First-principles data

a-Ga-Zn-O (cation ratio Ga:Zn = 5:1), Ga atom (neighbours O at 1.83, 1.85 and 1.86 Å; H at 1.56 Å; nearest metal Ga at 2.87 Å; 1.56 Å from the defect) at an O vacancy holding one H (charge +1; as H on metal; the missing O was bonded to 2 Ga and 1 Zn; nearest metals Ga at 1.6 Å, Zn at 2.3 Å, Ga at 2.8 Å, Ga at 2.8 Å and Ga at 3.2 Å) / r2SCAN (remark: such values missed their lab check; a learned potential made the glass) / ⁷¹Ga quadrupole coupling constant (C_Q) -21.5 MHz / EFG asymmetry parameter η 0.43
a-In-Ga-O (cation ratio In:Ga = 1:5), Ga atom (with a share of the trapped electrons; neighbours O at 1.88, 1.97 and 2.03 Å; nearest metal Ga at 2.52 Å; 1.51 Å from the defect) at an O vacancy with one H 2.2 Å away (charge -1; as H on metal; the missing O was bonded to 3 Ga; the metals nearest to the vacant site are Ga at 1.5 Å, Ga at 1.6 Å, Ga at 2.2 Å, In at 3.2 Å and Ga at 3.4 Å) / r2SCAN (remark: such values missed their lab check; a learned potential made the glass; metals trap two of the electrons, and in HSE06 such forms are almost never as stable as charge +1) / ⁷¹Ga quadrupole coupling constant (C_Q) 23.7 MHz / EFG asymmetry parameter η 0.70